Computed values

r²SCAN+rVV10 run on (10-14) facet of NiCl2, top Ni atom (originally bonded to 5 Cl) carrying 2 OCH3 (the surface has 2 Cl fewer), simulation cell with a 1.44 nm² cross-section parallel to the surface finished: Bader charge of the Ni atom = 1.18 e, total net charge on the ligands (Bader) = -1.20 e, Δz(Ni), outward positive = -0.14 Å, length of the shortest bond between Ni and a surface atom = 2.30 Å, number of surface atoms still bonded to the Ni atom = 3